Zr5NiSb3 (P63/mcm), Ta substituting for Zr (8-fold site), 1 in 20 | optB86b-vdW | near-Fermi-level density of states (DOS, window half-width ≈ 0.4 eV) 0.665 states/eV per atom
Nb2Pd9Bi (P4/mmm, tetragonal) | PBEsol | near-Fermi-level density of states (DOS, window half-width ≈ 0.4 eV) 0.731 states/eV per atom